Calculated properties

α-cristobalite SiO2(101) with 4.9 single silanols per nm², band of the O-H stretch of weakly hydrogen-bonded OH bonded to Si (one mode per cell) at the reacting site after the step O-H* + Ir(MeCp)(chd) → O-Ir(chd)* + MeCpH (chd = 1,3-cyclohexadiene), 1.6 nm² cell by PBEsol (remark: not checked against measurements; the product may have lower forms; rough, from few k-points) → infrared intensity (per cell, summed over both in-plane directions) 350 km/mol